Computed values

W$_2$MoSe$_6$ [P$\bar{6}$m2], (0001)-plane biaxial strain: -1.5%
functional: GFN1-xTB (tight binding)
remark: doubtful: it relaxed to a cell whose proportions differ from the given one's by over 8%
m$_h$* (harmonic average over directions): 0.888 m_e
energy relative to the unstrained structure: 5.086 meV per atom
average of the two in-plane principal stresses (tension taken as positive): -2.836 GPa

NiPtO4 [P-3m1], -2% uniaxial strain along [0001]
functional: TM
remark: doubtful: the gap is so narrow that the bands may be inverted
m$_h$* (harmonic average over directions): 2.343 m_e

Cs$_3$Rb$_2$CuBiSb [R3m]
functional: BEEF-vdW
remark: doubtful
m$_h$* (harmonic average over directions): 1.196 m_e

ordered PbSe$_{0.8}$Te$_{0.2}$ [P$\bar{3}$m1]
functional: MVS
m$_h$* (harmonic average over directions): 0.604 m_e

Zr3Pt2NiSi3 [Imm2]
functional: r2SCAN
remark: doubtful
m$_h$* (harmonic average over directions): 0.785 m_e

Na2AgBiS4 [I-4]
functional: PBEsol
remark: doubtful: it relaxed to a cell whose proportions differ from the given one's by over 8%
m$_h$* (harmonic average over directions): 0.350 m_e

C16H11BrO [P21/c], at 3 GPa
functional: TASK
m$_h$* (harmonic average over directions): 2.851 m_e

CdBiAsO$_5$ [P$\bar{1}$]
functional: r2SCAN
remark: doubtful
m$_h$* (harmonic average over directions): 2.588 m_e

Li$_2$CdGeSe$_2$Te$_2$ [Fmm2]
functional: PBEsol
remark: doubtful
m$_h$* (harmonic average over directions): 0.699 m_e

C$_{30}$H$_{36}$Br$_2$N$_2$O$_4$ [P$\bar{1}$], at 1.5 gigapascals
functional: HSE06+D3(BJ)
remark: doubtful
m$_h$* (harmonic average over directions): 2.078 m_e

potassium lanthanum sulfide [R$\bar{3}$m]
functional: TASK
m$_h$* (harmonic average over directions): 0.949 m_e

C$_5$H$_5$FBrN [P2$_1$/m], at 3 gigapascals
functional: rVV10
m$_h$* (harmonic average over directions): 1.890 m_e

Cd$_2$LuSbO$_6$ [C2/m], in the Ca$_2$LuSbO$_6$ lattice
functional: mBJ
remark: doubtful
m$_h$* (harmonic average over directions): 2.734 m_e

C$_{18}$H$_{14}$O$_2$S$_2$ [P$\bar{1}$]
functional: HSEsol
remark: doubtful
m$_h$* (harmonic average over directions): 1.494 m_e

C$_3$H$_5$N$_9$ [P$\bar{1}$], (001) in-plane biaxial strain of +2%, no out-of-plane cell relaxation
functional: rVV10
remark: doubtful
m$_h$* (harmonic average over directions): 5.607 m_e

C$_{12}$H$_{10}$I$_2$ZnN$_2$O$_4$ [P$\bar{1}$]
functional: vdW-DF3-opt1
m$_h$* (harmonic average over directions): 0.748 m_e

CaGa$_2$Se$_2$Te$_2$ [Cccm], (001)-plane biaxial strain: +2.4%
functional: PBEsol
m$_h$* (harmonic average over directions): 0.539 m_e
energy relative to the unstrained structure: 7.739 meV per atom
average of the two in-plane principal stresses (tension taken as positive): 1.804 GPa

Cu$_2$HgSiSeS$_2$Te [Cm], uniaxial [001] strain of +3%, laterally clamped
functional: HSE06
remark: doubtful
m$_h$* (harmonic average over directions): 0.728 m_e

CaC2 [I4/mmm], -2.4% biaxial strain in the (110) plane
functional: PBEsol
m$_h$* (harmonic average over directions): 1.889 m_e
energy relative to the unstrained structure: 11.97 meV per atom
average of the two in-plane principal stresses (tension taken as positive): -5.375 GPa

BSiAsN$_4$ [R3]
functional: N12
m$_h$* (harmonic average over directions): 1.361 m_e

GeSi$_4$C$_4$Sn [I$\bar{4}$]
functional: r2SCAN+D3(BJ)
remark: doubtful
m$_h$* (harmonic average over directions): 0.710 m_e

BaSrPb2S4 [P2/m]
functional: r2SCAN
remark: doubtful
m$_h$* (harmonic average over directions): 0.402 m_e

C$_8$H$_{26}$Al$_2$N$_4$ [P$\bar{1}$]
functional: LDA
m$_h$* (harmonic average over directions): 2.829 m_e

SrTiO3 [P4mm], on the lattice of BaTiO3
functional: rev-vdW-DF2
m$_h$* (harmonic average over directions): 1.276 m_e

Al$_2$SSe$_2$ [Immm]
functional: r2SCAN
remark: doubtful
m$_h$* (harmonic average over directions): 0.501 m_e

Pb2Cd3SeTe4 [Cm]
functional: AM05
remark: doubtful
m$_h$* (harmonic average over directions): 1.067 m_e

GeBr4 [I-42m], at 1.5 GPa
functional: rVV10
remark: doubtful
m$_h$* (harmonic average over directions): 0.748 m_e

KInBr$_3$ [R$\bar{3}$]
functional: PBEsol
m$_h$* (harmonic average over directions): 1.072 m_e
polycrystalline shear modulus in the Voigt-Reuss-Hill approximation: 5.07 GPa
Young's modulus E in the Hill approximation: 13.83 GPa
elastic tensor component C$_{11}$: 27.39 GPa
elastic tensor component C$_{12}$: 15.36 GPa

H$_8$Ni$_3$P$_2$O$_{12}$ [P2$_1$/c]
functional: PBEsol
remark: doubtful
m$_h$* (harmonic average over directions): 7.948 m_e

rhombohedral potassium metaniobate, (11$\bar{2}$0)-plane biaxial strain: -4.5%
functional: LDA
remark: doubtful
m$_h$* (harmonic average over directions): 1.359 m_e

tetragonal calcium titanium trioxide [I4/mcm], [100] axis strained uniaxially by +0.8%
functional: LDA
m$_h$* (harmonic average over directions): 1.896 m_e

Pb$_6$SnSTe$_6$ [R3m]
functional: PBEsol
m$_h$* (harmonic average over directions): 0.113 m_e